First-principles data

Calculations on the reaction Hf(NMe2)4 → HfC8H24N4(H)* (in which the surface's O-H bond parts, with what it took from the surface in brackets; Hf(NMe2)4 = tetrakis(dimethylamido)hafnium) at a full inhibitor layer of butanoic acid (bound by nPrCOOH + OH* → C4H7O2* + H2O; 5.0 per nm²) on amorphous HfO2 surface with an OH density of 6.7 nm⁻² (1.19 nm² supercell) with r²SCAN+rVV10 (remark: a surface atom is drawn up, over an unknown barrier; an unconfirmed saddle; one patch of a glass that a learned potential made) yield a partial charge of the reacting O atom at the transition state from Bader analysis of -1.23 e, a partial charge of the reacting H atom at the transition state from Bader analysis of 0.46 e and a partial charge of the reacting N atom at the transition state from Bader analysis of -1.18 e.
With r²SCAN+rVV10, we obtain for the reaction RuCpEt(CO)2 → Ru(C5H5)Et(CO)* + CO (RuCpEt(CO)2 = dicarbonyl(cyclopentadienyl)(ethyl)ruthenium) at a full inhibitor layer of acetic acid (bound by AcOH + OH* → C2H3O2* + H2O; 3.4 per nm²) on amorphous SiO2 surface with an OH density of 4.1 nm⁻² (1.45 nm² supercell) (remark: an unconfirmed saddle; one patch of a glass that a learned potential made; the slab has a lower form) a partial charge of the reacting O atom at the transition state from Bader analysis of -1.67 e, a partial charge of the reacting Ru atom at the transition state from Bader analysis of 0.79 e and a partial charge of the reacting C atom at the transition state from Bader analysis of 1.20 e.